DFT results

Within DFT-PBEsol, Hf2AlN MAX phase (space group P63/mmc) is found to have a formation energy of -1.16 eV per atom. Measurements on Na3Sb (P63/mmc) find a formation enthalpy of -197.6 kJ/mol, or -0.512 eV/atom. Within r2SCAN+rVV10, hexagonal Na3Sb (space group P63/mmc) is found to have a formation energy of -0.56 eV per atom. CuZn2AlSe4 (space group I-42m) was studied in r2SCAN+rVV10, where its formation energy equals -0.78 eV per atom. MoCoB (space group Pnma) was studied in r2SCAN+rVV10, where its formation energy equals -0.39 eV per atom. CeRh2Au (space group P4/mmm) was studied in DFT-r2SCAN, where its formation energy equals -0.70 eV per atom. Within r2SCAN+rVV10, Hg7Cd24PtTe32 (space group P2) is found to have a formation energy of -0.40 eV per atom. Fe31Cu (space group Fm-3m) was studied in DFT-r2SCAN, where its formation energy equals 0.01 eV per atom. Within DFT-r2SCAN, cesium strontium iodide (space group Cmcm) is found to have a formation energy of -1.92 eV per atom. CdGa2GeO6 (space group R3) was studied in DFT-r2SCAN, where its formation energy equals -1.79 eV per atom. Within r2SCAN+rVV10, La3BiSe6 (space group Pnnm) is found to have a formation energy of -1.87 eV per atom. Within DFT-r2SCAN, Sr4BiV6MoO22 (space group P1) is found to have a formation energy of -2.73 eV per atom. Within DFT-r2SCAN, Bi12TiO20 (space group I23) is found to have a formation energy of -1.49 eV per atom. Within DFT-r2SCAN, Co3Pd4 (space group I4/mmm) is found to have a formation energy of 0.00 eV per atom. Within r2SCAN+rVV10, orthorhombic cadmium stannate is found to have a formation energy of -1.62 eV per atom. Within DFT-r2SCAN, Cu8InGa7O16 (space group P1) is found to have a formation energy of -1.30 eV per atom. Within B3LYP, SnSi15S32 (space group I-4) is found to have a formation energy of -0.67 eV per atom.